* WAsI [No. 6], -1.5% biaxial strain in the (001) plane: r²SCAN+D3(BJ) electronic DOS in a window of about ±0.4 eV centered on the Fermi energy 0.459 states/eV per atom, strain energy per atom 6.185 meV atom⁻¹, avg. in-plane stress (+ = tension) -2.891 GPa
* ordered Sb$_{2.5}$PAs$_{2.5}$Al [No. 160]: LDA electronic DOS in a window of about ±0.4 eV centered on the Fermi energy 0.286 states/eV per atom
* TiPt$_3$SSe$_7$ [No. 6], +2.4% uniaxial strain along [010], other dimensions held: PBE+D3(BJ) (remark: doubtful: it relaxed to a cell whose proportions differ from the given one's by over 8%) electronic DOS in a window of about ±0.4 eV centered on the Fermi energy 0.271 states/eV per atom, strain energy per atom 5.259 meV atom⁻¹, σ (uniaxial, tension positive) 3.544 GPa
* Si$_7$C [No. 12], +0.75% biaxial strain in the (001) plane: r2SCAN electronic DOS in a window of about ±0.4 eV centered on the Fermi energy 0.062 states/eV per atom, strain energy per atom 1.501 meV atom⁻¹, avg. in-plane stress (+ = tension) 1.798 GPa
* ordered Sn$_{0.5}$Ge$_{0.5}$Te$_2$ [No. 36], +0.75% biaxial strain in the (010) plane: r2SCAN electronic DOS in a window of about ±0.4 eV centered on the Fermi energy 0.385 states/eV per atom
* IrMn [No. 123], +2.4% biaxial strain in the (001) plane: PBE electronic DOS in a window of about ±0.4 eV centered on the Fermi energy 1.004 states/eV per atom, largest local magnetic moment (spin contribution) 2.378 μ_B
* Ge3C2S2 [P3], +1% biaxial strain in the (0001) plane: AM05 electronic DOS in a window of about ±0.4 eV centered on the Fermi energy 0.172 states/eV per atom
* rock salt HfN: PBEsol electronic DOS in a window of about ±0.4 eV centered on the Fermi energy 0.300 states/eV per atom
* NbW$_2$MoSe$_8$ [No. 25], +0.75% biaxial strain in the (010) plane: PBE (remark: doubtful: the average over energy may be far from the value at the Fermi level itself, and can even change the other way) electronic DOS in a window of about ±0.4 eV centered on the Fermi energy 0.252 states/eV per atom
* HfZrTiN$_3$ [No. 187], +1% biaxial strain in the (0001) plane: LDA electronic DOS in a window of about ±0.4 eV centered on the Fermi energy 0.294 states/eV per atom
* ordered ReS1.25Se0.75 [P3m1]: LDA electronic DOS in a window of about ±0.4 eV centered on the Fermi energy 0.706 states/eV per atom
* ordered Hf$_{0.25}$Zr$_{0.25}$Ti$_{0.5}$GeSi [No. 21], +1.5% uniaxial strain along [010], other dimensions held: LDA electronic DOS in a window of about ±0.4 eV centered on the Fermi energy 0.382 states/eV per atom
* alpha-AgF$_2$: optB88-vdW (remark: doubtful: the cell may not be fully relaxed) electronic DOS in a window of about ±0.4 eV centered on the Fermi energy 0.569 states/eV per atom
* Pd2TeSe3 [P21]: PBE electronic DOS in a window of about ±0.4 eV centered on the Fermi energy 0.568 states/eV per atom
* Ge$_5$Sn$_7$ [No. 25]: r2SCAN electronic DOS in a window of about ±0.4 eV centered on the Fermi energy 0.070 states/eV per atom
* ordered Si$_{1.5}$Ge$_{0.5}$C [No. 36], at 4 GPa: GFN1-xTB (tight binding) (remark: doubtful: it relaxed to a cell whose proportions differ from the given one's by over 8%) electronic DOS in a window of about ±0.4 eV centered on the Fermi energy 0.287 states/eV per atom
* TaWCrC [No. 164], P-3m1 order with 17% unlike pairs: LDA electronic DOS in a window of about ±0.4 eV centered on the Fermi energy 0.789 states/eV per atom, energy relative to the P$\bar{3}$m1 ordering with 0% unlike pairs -5.328 meV atom⁻¹
* Mg$_3$Si$_2$GeSb$_6$ [No. 157]: LAK electronic DOS in a window of about ±0.4 eV centered on the Fermi energy 0.341 states/eV per atom
* CuAl$_5$ [No. 164]: r2SCAN electronic DOS in a window of about ±0.4 eV centered on the Fermi energy 0.339 states/eV per atom
* Mg2Cu2SiGeO8 [Imm2]: PBEsol electronic DOS in a window of about ±0.4 eV centered on the Fermi energy 0.312 states/eV per atom, degree of spin polarisation around E$_F$ -75.33 %, largest local magnetic moment (spin contribution) 0.599 μ_B
* ZrTi$_2$SnTe$_8$ [No. 12]: LDA electronic DOS in a window of about ±0.4 eV centered on the Fermi energy 0.518 states/eV per atom
* CoNi$_4$Si$_{10}$ [No. 166], +1.5% uniaxial strain along [0001]: r²SCAN+rVV10 electronic DOS in a window of about ±0.4 eV centered on the Fermi energy 0.218 states/eV per atom
* Fe$_2$PtNi$_9$ [No. 123], +2% uniaxial strain along [100]: LDA electronic DOS in a window of about ±0.4 eV centered on the Fermi energy 1.142 states/eV per atom, degree of spin polarisation around E$_F$ -50.87 %, largest local magnetic moment (spin contribution) 2.781 μ_B
* Si$_2$C [No. 227]: PBE electronic DOS in a window of about ±0.4 eV centered on the Fermi energy 0.263 states/eV per atom